Calculations on a Bi (0001)/scheelite-structured SrMoO$_4$ (001) stack with r²SCAN+rVV10 with HSE06 band edges yield a Φ$_{Bn}$ of 0.94 eV.
Calculations on the MoAl$_5$/4H-SiC (0001) interface with r²SCAN with HSE06 band edges (remark: this method failed its lab check) yield a Φ$_{Bn}$ of 1.49 eV and a Φ$_{Bp}$ of 1.65 eV.
Calculations on amorphous SiO$_2$/largely crystalline HfO$_2$ with a layer of Ca-Mg oxide containing 50% Ca and 50% Mg at a coverage of 10.9×10¹⁴ cations/cm² with DFT (r2SCAN) (remark: a learned potential made the glass; this method failed its lab check) yield a change in threshold voltage of -1.000 V, a thickness increase of 2.675 Å and a per-cation energy referenced to the corresponding crystalline oxide of -0.243 eV.
With a dielectric-dependent hybrid + spin-orbit coupling, we obtain for the junction between BaSn0.5Zr0.5O3 and BaGe0.5Zr0.5O3 (substrate: BaGe0.5Zr0.5O3(001)) (remark: this method failed a lab check: barrier for electrons) a CBO (BaGe0.5Zr0.5O3 relative to BaSn0.5Zr0.5O3) of -0.501 eV.